[HSE06] zinc-blende gallium arsenide, (Be_{Ga} + V_{As}) complex, charge +1, spin 1/2, about Cs symmetry, nucleus: As with 4 Ga at 2.45 to 2.46 Å, 6.19 Å from the atom with the most spin (remark: this charge is never the stable one; the isotropic part lacks core polarization; in a test radical the isotropic part was over 25% off the all-electron value): ⁷⁵As isotropic hfcc = 29.6 MHz, b(⁷⁵As) (anisotropic hf term, A∥ = a + 2b) = 4.34 MHz